Formula, Space group, System, Functional, Result
HfW₃C₂, P6₃/mmc, -, PBEsol, cell parameter a 3.038 Å; unit-cell parameter c 19.77 Å; density 15.84 g/cm3; mean nearest-neighbour (NN) spacing 2.274 Å; minimum first-shell distance around Hf 3.037 Å; maximum first-shell Hf–neighbour separation r_max 3.038 Å
HfZr₂Ti₂N₅, Immm, -0.5% biaxial strain parallel to (001), PBEsol, cell parameter a 3.105 Å; lattice parameter b 4.403 Å; unit-cell parameter c 15.70 Å; density 8.151 g/cm3; mean nearest-neighbour (NN) spacing 2.179 Å; minimum first-shell distance around Hf 2.183 Å
Cs₂AgGaCl₆, P4/mmm, -, PBEsol, cell parameter a 5.054 Å; unit-cell parameter c 10.38 Å; density 4.110 g/cm3; mean nearest-neighbour (NN) spacing 2.657 Å; minimum first-shell distance around Ag 2.527 Å; maximum first-shell Ag–neighbour separation r_max 2.527 Å
TmNi₃Ga₂, P6/mmm, -, PBE, cell parameter a 8.852 Å; unit-cell parameter c 3.927 Å